DFT results

4H-SiC, Al dopant on a C site, Wyckoff 2b site, 4-fold coordinated by Si, mean neighbour distance 1.88 Å by DFT-r2SCAN (remark: a lower state may be missing; the spin is unsure; this charge state isn't settled) => Al site-projected magnetic moment inside the PAW augmentation sphere, defect charge +3 0.07 Bohr magnetons, Al site-projected magnetic moment inside the PAW augmentation sphere, defect charge +1 0.21 Bohr magnetons
orthorhombic Si2CN4 [No. 41], Al interstitial defect by DFT-r2SCAN (remark: the spin is unsure; a lower state may be missing) => Al site-projected magnetic moment inside the PAW augmentation sphere, defect charge 0 0.00 Bohr magnetons, Al site-projected magnetic moment inside the PAW augmentation sphere, defect charge -4 0.00 Bohr magnetons
B4C [Cm], interstitial Al by DFT-r2SCAN (remark: the spin is unsure; a lower state may be missing) => Al site-projected magnetic moment inside the PAW augmentation sphere, defect charge -2 0.07 Bohr magnetons